DFT results

r2SCAN+rVV10 predicts that the etch step (*Ge)2(*GeH)GeH + F2(g) → (*Ge)2(*GeH)GeF + HF(g) (F2 replacing H) on Ge(100)-(2×1), with one H on each dimer atom (1.28 nm² cell) (remark: this method missed its lab check on barriers; a lower path may exist; for an etchant aimed at that atom, though a free one may go elsewhere; no saddle was found) has an activation barrier (from the start of the path) of 0.00 eV.

HSE06-D3(BJ)//r2SCAN+rVV10 with a ωB97M-V cluster correction gives the etch step (*O)3Si(NH2) + HF(g) + H2O(g) → (*O)3SiF + H2O(g) + NH3(g) (HF replacing NH2, with H2O as the proton's relay) on (101) face of α-cristobalite SiO2 carrying 4.9 NH2 per nm² (1.63 nm² surface cell) (remark: r2SCAN+rVV10 missed its lab check on barriers; the surface is metastable, as it has a lower form) an activation barrier (from the adsorbed state) of 0.84 eV, a transition-state energy (relative to the separated reactants) of -0.37 eV, a reverse barrier (from the adsorbed products) of 1.11 eV and an overall barrier (largest rise from any state to a later one, desorption included) of 0.84 eV.

rev-vdW-DF2//r2SCAN+rVV10 predicts that the etch step H2O2(g) → H2O (near the surface, with no covalent bond to it) + O (on the site's neighbour Si and a further Si), with the surface's Si-Si parted (the first reaction of H2O2 near the Ge-Si back bond of (*Ge)(*Si)(*SiH)GeH) on Si0.5Ge0.5(100)-(2×1):H (one H per dimer atom) (near the site: one Si that starts bonded to Si at 2.34, Si at 2.36, Si at 2.39 and Ge at 2.40 Å, 1.22 nm² cell) (remark: r2SCAN+rVV10 missed its lab check on barriers; another bond may react more easily; one random arrangement of the alloy) has an activation barrier (from the adsorbed state) of 0.57 eV, a transition-state energy (relative to the separated reactants) of 0.28 eV, a reverse barrier of 4.88 eV and an overall barrier (largest rise from any state to a later one) of 0.57 eV.

r2SCAN+rVV10 predicts that the etch step (*Si)2(*SiH)Si• + CHF3(g) → (*Si)2(*SiH)SiF + CHF2(g) (the dangling bond taking F from CHF3) on H/Si(100)-(2×1) with H-Si-Si-H dimers (1.18 nm² surface cell) (remark: this method missed its lab check on barriers; semilocal DFT tends to lower or remove radicals' barriers) has an activation barrier (from the adsorbed state) of 1.18 eV, a transition-state energy (relative to the separated reactants) of 0.98 eV, a reverse barrier (from the adsorbed products) of 1.56 eV and an overall barrier (largest rise from any state to a later one, desorption included) of 1.18 eV.

HSE06-D3(BJ)//r2SCAN+rVV10 gives the etch step (*N)2SiF2 + HF(g) → (*N)SiF3 + *NH (HF breaking the Si-N back bond; once the site has reacted with 1 HF; the site also has a dative bond to *NH2) on (0001) face of beta-Si3N4 carrying 6.0 OH and 6.0 NH groups per square nanometer (1.50 nm² surface cell) (remark: r2SCAN+rVV10 missed its lab check on barriers; the saddle covers only part of the step; the surface is metastable, as it has a lower form) an activation barrier (from the adsorbed state) of 0.85 eV, a transition-state energy (relative to the separated reactants) of 0.20 eV and a reverse barrier of 1.04 eV.